Calculated properties

compound & space group & functional & result \\
\hline
Cu5LaMg & Pnma & r2SCAN & plasma energy ħω_p 3.33 eV; v_F,rms 4.22 ×10⁵ m/s; product of resistivity and mean free path 20.1 ×10⁻¹⁶ Ω m²; lowest free-carrier plasma energy 2.91 eV; maximum plasma energy ħω_p 3.61 eV; resistivity scaling figure of merit ρλ for the best axis 17.9 ×10⁻¹⁶ Ω m² \\
BMgPt3 & R-3m & r2SCAN & plasma energy ħω_p 4.37 eV; v_F,rms 7.55 ×10⁵ m/s; product of resistivity and mean free path 20.3 ×10⁻¹⁶ Ω m²; lowest free-carrier plasma energy 3.44 eV; maximum plasma energy ħω_p 5.79 eV; resistivity scaling figure of merit ρλ for the best axis 12.3 ×10⁻¹⁶ Ω m² \\
Pd3AuB & Pm-3m & r2SCAN & plasma energy ħω_p 2.77 eV; v_F,rms 7.08 ×10⁵ m/s; product of resistivity and mean free path 46.8 ×10⁻¹⁶ Ω m² \\
PPtSc & P21/m & r2SCAN & plasma energy ħω_p 1.86 eV; v_F,rms 3.37 ×10⁵ m/s; product of resistivity and mean free path 50.0 ×10⁻¹⁶ Ω m²; lowest free-carrier plasma energy 1.42 eV; maximum plasma energy ħω_p 2.48 eV; resistivity scaling figure of merit ρλ for the best axis 29.0 ×10⁻¹⁶ Ω m² \\